Calculated properties

[DFT (r2SCAN)] silver zinc scandium fluoride AgZnScF6 in P-31c: Δa/a (%) per 1% ΔV/V = 0.04, percent expansion of the c axis for 1% volume expansion = 0.91
[DFT (r2SCAN)] holmium cobalt carbide HoCoC2 in Amm2: Δa/a (%) per 1% ΔV/V = 0.56, percentage b-axis strain at 1% volumetric strain = 0.20, percent expansion of the c axis for 1% volume expansion = 0.23
[r²SCAN+rVV10] indium aluminum antimonide In2AlSb3 in I-4m2: Δa/a (%) per 1% ΔV/V = 0.33, percent expansion of the c axis for 1% volume expansion = 0.33
[r²SCAN+rVV10] palladium nitrate in P21/c: Δa/a (%) per 1% ΔV/V = 0.73, percentage b-axis strain at 1% volumetric strain = 0.16, percent expansion of the c axis for 1% volume expansion = 0.00